Simulation summary

Formula  Space group  measured  Theory  Result
AlNiIrTi  P4mm  -  DFT (PBEsol)  stiffness matrix element C13 181.3 GPa; stiffness matrix element C33 242.3 GPa; stiffness matrix element C44 106.2 GPa; Drude plasma energy ħω_p averaged over directions 4.799 eV; Drude ħω_p (ab-plane component) 4.460 eV; unscreened plasma frequency along c 5.415 eV
VWN  R3m  -  DFT (PBEsol)  stiffness matrix element C13 242.4 GPa; stiffness matrix element C33 475.1 GPa; stiffness matrix element C44 85.17 GPa; Drude plasma energy ħω_p averaged over directions 4.559 eV; Drude ħω_p (ab-plane component) 4.565 eV; unscreened plasma frequency along c 4.548 eV
TaTiGe$_{2}$  R-3m  -  DFT (PBEsol)  stiffness matrix element C13 125.6 GPa; stiffness matrix element C33 171.4 GPa; stiffness matrix element C44 105.4 GPa; Drude plasma energy ħω_p averaged over directions 4.208 eV; Drude ħω_p (ab-plane component) 4.335 eV; unscreened plasma frequency along c 3.942 eV
WZrN  P3m1  -  DFT (PBEsol)  stiffness matrix element C13 177.7 GPa; stiffness matrix element C33 440.7 GPa; stiffness matrix element C44 111.0 GPa; Drude plasma energy ħω_p averaged over directions 4.983 eV; Drude ħω_p (ab-plane component) 4.798 eV; unscreened plasma frequency along c 5.335 eV
AlRhRuTa  P4mm  -  DFT (PBEsol)  stiffness matrix element C13 199.4 GPa; stiffness matrix element C33 311.0 GPa; stiffness matrix element C44 113.0 GPa; ν$_{VRH}$ 0.322; longitudinal sound speed in the polycrystalline material 5.523 km/s; shear sound speed (polycrystalline) 2.830 km/s
Mo$_{2}$CSi  P-6m2  -  DFT (PBEsol)  stiffness matrix element C13 187.8 GPa; stiffness matrix element C33 538.7 GPa; stiffness matrix element C44 211.8 GPa; Drude plasma energy ħω_p averaged over directions 4.002 eV; Drude ħω_p (ab-plane component) 3.619 eV; unscreened plasma frequency along c 4.674 eV
wurtzite BAs  P63mc  BAs (cubic, F-43m): Poisson's ratio = 0.22; BAs (sphalerite, F-43m): microindentation hardness = 19 GPa (approximate value)  DFT (PBEsol)  stiffness matrix element C13 28.46 GPa; stiffness matrix element C33 375.5 GPa; stiffness matrix element C44 107.0 GPa; ν$_{VRH}$ 0.149; Vickers hardness (empirical model) 19.58 GPa; longitudinal sound speed in the polycrystalline material 7.760 km/s
AlGaBP$_{3}$  P3m1  -  DFT (PBEsol)  stiffness matrix element C13 51.90 GPa; stiffness matrix element C33 241.8 GPa; stiffness matrix element C44 52.10 GPa; ν$_{VRH}$ 0.248; Vickers hardness (empirical model) 9.082 GPa; longitudinal sound speed in the polycrystalline material 7.477 km/s